Computed values

Formula	Symmetry	System	Method	Remark	Result
NiCo3Si8	R-3m	under uniaxial strain of +1% in the [11-20] direction	PBE	-	c-axis length 37.18 Å; crystallographic density Dx 4.917 g/cm^3; nearest-neighbor distance averaged over all atoms 2.302 Å; shortest Ni–neighbor distance in the first coordination shell 2.337 Å; longest Ni–neighbour distance in the first coordination sphere 2.383 Å; mean transverse strain ε_trans -0.306 %
ordered Hg0.25Zn0.75S	P3m1	+1.5% biaxial strain parallel to (0001), zero out-of-plane strain	PET-OMat-S (machine-learned potential)	-	strain energy 4.126 meV per atom; mean biaxial stress (tension positive) 1.974 GPa
AlGa5P3Sb3	R3	-	PBEsol	-	electronic density of states near the Fermi level (within about 0.4 eV) 0.079 states/eV per atom
SnTiSr2O6	I4/m	-	PBE	-	theoretical Eg (direct) 2.876 eV
MnWB8	P2/m	-	PET-OMat-S (machine-learned potential)	-	bulk modulus 238 GPa
TaSi	P63/mmc	1.5 GPa	LDA	doubtful	Fermi velocity averaged over the Fermi surface 3.882 10⁵ m/s
M'-type TaYO4	-	-2.4% biaxial strain parallel to (001), zero out-of-plane strain	PBE	-	average electron effective mass 1.79 m_0
Nb2VHfN4	P2/m	(100) plane strained biaxially by -0.8%	PBE	-	atomic volume 10.4 A^3/atom